{"formula": "orthorhombic AsC4Hf6", "sg": "Cmcm, no. 63", "xc": "r2SCAN", "resistivity times mean free path along worst axis [×10⁻¹⁶ Ω m²]": 99.3}
{"formula": "hexagonal Au2In3RhY3", "sg": "P-62m, no. 189", "xc": "r2SCAN", "resistivity times mean free path along worst axis [×10⁻¹⁶ Ω m²]": 34.3}
{"formula": "hexagonal Ge2NiSn3Y3", "sg": "P-62m, no. 189", "xc": "r2SCAN", "resistivity times mean free path along worst axis [×10⁻¹⁶ Ω m²]": 29.6}
{"formula": "tetragonal CGaMn2Ni", "sg": "P4/mmm, no. 123", "xc": "r2SCAN", "resistivity times mean free path along worst axis [×10⁻¹⁶ Ω m²]": 31.2}